Task: estimate the r²SCAN on HSE06 geometries result for an As$_{N}$ center in β-N$_{4}$Si$_{3}$ (P6$_{3}$/m) (charge -3, spin 1/2, on the N site with 3 Si at a mean 1.74 Å, about C1 symmetry, nucleus: Si with 4 N at 1.75 to 1.79 Å, 2.63 Å from the atom with the most spin) (remark: this charge is never the stable one; the isotropic part lacks core polarization).
Answer: ²⁹Si isotropic hyperfine coupling constant -22.6 MHz and anisotropic ²⁹Si hyperfine constant b (A∥ = a + 2b) -3.27 MHz

Q: What does DD-PBE0 on HSE06 geometries give for a Mn$_{Si}$ center in 4H-CSi (4H polytype, charge -1, spin 2, on the quasi-cubic site of Si, about Cs symmetry, nucleus: Si with 4 C at 1.83 to 1.90 Å, 3.09 Å from the atom with the most spin, mean of 2 alike, the lower in isotropic coupling's size of 2 such) (remark: the isotropic part lacks core polarization)?
A: The ²⁹Si isotropic hyperfine coupling constant is -6.18 MHz and the anisotropic ²⁹Si hyperfine constant b (A∥ = a + 2b) is -0.56 MHz.

Q: What does r²SCAN on HSE06 geometries give for the As$_{Si}$–P$_{Si}$ center in quartz (O$_{2}$Si) (P3$_{2}$21) (charge -1, spin 1/2, about C1 symmetry, nucleus: Si with 4 O at 1.59 to 1.63 Å, 3.11 Å from the atom with the most spin) (remark: this charge is never the stable one; the isotropic part lacks core polarization)?
A: The ²⁹Si isotropic hyperfine coupling constant is -16.1 MHz and the anisotropic ²⁹Si hyperfine constant b (A∥ = a + 2b) is -1.38 MHz.

Task: estimate the r²SCAN on HSE06 geometries result for the C$_{i}$–O$_{i}$ center in diamond cubic Si (Fd$\bar{3}$m) (charge +1, spin 1/2, about Cs symmetry, nucleus: Si with 4 Si at 2.32 to 2.36 Å, 3.38 Å from the atom with the most spin, mean of 2 alike) (remark: sensitive to the k-mesh; rough, as it's sensitive to the k-mesh; the isotropic part lacks core polarization).
Answer: ²⁹Si isotropic hyperfine coupling constant -46.4 MHz and anisotropic ²⁹Si hyperfine constant b (A∥ = a + 2b) -5.33 MHz

Q: What does PBEsol on HSE06 geometries give for the V$_{Si}$–H$_{i}$ center in sinoite (N$_{2}$OSi$_{2}$) (charge -2, spin 1/2, about C1 symmetry, nucleus: Si with 3 N at 1.63 to 1.77 Å and 1 O at 1.67 Å, 4.58 Å from the atom with the most spin) (remark: the isotropic part lacks core polarization)?
A: The ²⁹Si isotropic hyperfine coupling constant is -9.96 MHz and the anisotropic ²⁹Si hyperfine constant b (A∥ = a + 2b) is -1.38 MHz.